crystal & system & method & remark & result \\
\hline
amorphous InGaZnO4 & In atom (bonded to 5 O and 1 H; to 5 O without the defect; 1.98 Å from the defect) at interstitial H (charge -1; as H on metal; nearest metals In at 1.9 Å, In at 2.0 Å, Ga at 3.2 Å, Ga at 3.3 Å and Ga at 3.4 Å) & HSE06 on r2SCAN geometries & such values missed their lab check, which had only other elements; a learned potential made the glass; usually not the lowest form at this charge; includes a lasting rearrangement of the glass & ¹¹⁵In quadrupole coupling C_Q (eQV_zz/h) 256 MHz \\
amorphous In-Ga-Zn oxide (In:Ga:Zn = 2:1:1) & In atom (bonded to 4 O; to 5 O without the defect; 3.45 Å from the defect) at an O vacancy holding two H (charge 0; as two H on metals; the missing O was bonded to 2 Ga and 1 Zn; nearest metals Ga at 1.9 Å, Zn at 1.9 Å, Ga at 2.2 Å, Ga at 2.8 Å and In at 3.6 Å) & r2SCAN & such values missed their lab check, which had only other elements; a learned potential made the glass; includes a lasting rearrangement of the glass & ¹¹⁵In quadrupole coupling C_Q (eQV_zz/h) -220 MHz; quadrupole asymmetry parameter η 0.09 \\
amorphous In2O3 & In atom (bonded to 5 O; 3.75 Å from the defect) at an O vacancy holding one H (charge -1; as H on metal; the missing O was bonded to 3 In; nearest metals In at 1.8 Å, In at 1.9 Å, In at 2.2 Å, In at 3.5 Å and In at 3.5 Å) & LAK on r2SCAN geometries & such values missed their lab check, which had only other elements; a learned potential made the glass; it may ionize in a larger cell; metals trap two of the electrons, and in HSE06 such forms are almost never as stable as charge +1 & ¹¹⁵In quadrupole coupling C_Q (eQV_zz/h) -374 MHz \\
non-crystalline In–Ga–Zn oxide with [In]:[Ga]:[Zn] = 5:1:3 & In atom (bonded to 5 O at 2.03 to 2.22 Å), quenched structure 2, no defects & HSE06 on r2SCAN geometries & such values missed their lab check, which had only other elements; a learned potential made the glass & ¹¹⁵In quadrupole coupling C_Q (eQV_zz/h) -227 MHz \\